r²SCAN on HSE06 geometries run on HfSiO4 (space group I4_1/amd), P_Si–B_Si complex, charge +1, spin 1/2, about Cs symmetry, nucleus: Hf with 8 O at 2.09 to 2.36 Å, 2.36 Å from the atom with the most spin (remark: the isotropic part lacks core polarization) finished: isotropic hyperfine coupling constant of ¹⁷⁷Hf = -10.4 MHz, ¹⁷⁷Hf anisotropic hyperfine parameter b (A∥ = a + 2b) = -0.51 MHz
HSE run on HfO2 (space group Pca21), Y on Hf's site, charge 0, spin 1/2, about C1 symmetry, nucleus: Hf with 7 O at 2.02 to 2.22 Å, 2.2 Å from the atom with the most spin (remark: a lower, rearranged state exists; the defect's images may have set the spin's place; the electron may be partly the host's own; the isotropic part lacks core polarization) finished: isotropic hyperfine coupling constant of ¹⁷⁷Hf = -22.5 MHz, ¹⁷⁷Hf anisotropic hyperfine parameter b (A∥ = a + 2b) = -0.78 MHz
DD-PBE0 on HSE06 geometries run on ordered Hf0.5Zr0.5O2 (space group Pc), Ta_Hf, polar orthorhombic phase, Hf and Zr in alternate (001) planes, charge -1, spin 1, about C1 symmetry, nucleus: Hf with 7 O at 2.05 to 2.22 Å, 3.48 Å from the atom with the most spin (remark: hardly checked against measurements for such a metal; the isotropic part lacks core polarization) finished: isotropic hyperfine coupling constant of ¹⁷⁷Hf = 9.44 MHz, ¹⁷⁷Hf anisotropic hyperfine parameter b (A∥ = a + 2b) = -0.28 MHz